Computed values

Calculations on SrLa2Pt [R3m] with r2SCAN yield a N(EF) including spin-orbit coupling of 1.02 per eV per atom.
Calculations on hexagonal AcPdGa [P-6m2] with r2SCAN yield a N(EF) including spin-orbit coupling of 0.69 per eV per atom.
Calculations on Zr4PdAu [P4/mmm] with r2SCAN yield a N(EF) including spin-orbit coupling of 0.57 per eV per atom.
With r2SCAN, we obtain for rhombohedral TaCrZn [R-3m] a N(EF) including spin-orbit coupling of 0.56 per eV per atom and an E_coh (SOC) of 4.16 eV per atom.
Calculations on Y4Bi2PSe [P2/m] with r²SCAN+rVV10 yield a N(EF) including spin-orbit coupling of 0.30 per eV per atom.
With r²SCAN+rVV10, we obtain for hexagonal CaLaTe2 [P6_3/mmc] a N(EF) including spin-orbit coupling of 0.12 per eV per atom.
With r2SCAN, we obtain for monoclinic Sc6PTe3Se2 [C2/m] a N(EF) including spin-orbit coupling of 0.52 per eV per atom.
Calculations on orthorhombic UIrGe [Pnma] with r2SCAN yield a N(EF) including spin-orbit coupling of 0.43 per eV per atom.